Calculated properties

* Sr₂PtGa₇ (P-4m2): r²SCAN field gradient Vzz (Sr) -1.81 ×10²¹ V/m², field gradient's asymmetry (Sr) 0.01, quadrupole coupling size (Sr) 13.3 MHz, highest NQR line (Sr) 2.22 MHz
* C11H15N3O2 (C2/c): HSE calculated band gap 3.25 eV
* LaPdCuGa₂ (I-4m2): r²SCAN calculated band gap 0.00 eV
* MoAt₃ (P6₃/mcm): r2SCAN+rVV10 mean Bader basin volume (Mo) 17.4 Å³, mean Bader basin volume (At) 45.8 Å³
* CuAuBe₄ (F-43m): r²SCAN electrons outside the atoms per formula unit 3.37
* TaPd₆Au₅ (Cmmm): r²SCAN field gradient Vzz (Ta) 3.24 ×10²¹ V/m², field gradient's asymmetry (Ta) 0.82, quadrupole coupling size (Ta) 248 MHz, highest NQR line (Ta) 49.3 MHz
* NaTlMoCl6 (P-31c): r2SCAN+U+rVV10 nearest neighbours (Mo–Cl) 2.40 Å, nearest neighbours (Na–Cl) 2.77 Å, nearest neighbours (Tl–Cl) 3.12 Å
* CeAs₂O₆F₂ (P-3m1): r2SCAN+rVV10 shifted to the HSE06 gap refractive index at long wavelengths 1.80, electronic permittivity 3.23, refractive index at 589 nm 1.85, birefringence at long wavelengths 0.145, birefringence at 589 nm 0.165, Abbe number 20
* Pd₆SbTe₂ (I4mm): r²SCAN mean Bader charge (Pd) -0.16 e, mean Bader charge (Sb) 0.61 e, mean Bader charge (Te) 0.18 e
* U₆Co₁₂Ge₄C (Im-3m): r²SCAN site moments (U) -1.51 μB, site moments (Co) 1.32 μB, site moments (Ge) 0.06 μB, site moments (C) 0.11 μB
* KAgHgBr₄ (P2₁/m): r2SCAN+rVV10 mean Bader basin volume (K) 22.2 Å³, mean Bader basin volume (Ag) 22.3 Å³, mean Bader basin volume (Hg) 23.2 Å³, mean Bader basin volume (Br) 36.3 Å³
* Hf₃Ti₂Sb₃ (P6₃/mcm): r²SCAN plasma frequency 2.27 eV, rms Fermi velocity 2.36 ×10⁵ m/s, resistivity times mean free path 24.9 ×10⁻¹⁶ Ω m², lowest plasma frequency 2.15 eV, highest plasma frequency 2.49 eV, resistivity times mean free path along best axis 22.3 ×10⁻¹⁶ Ω m²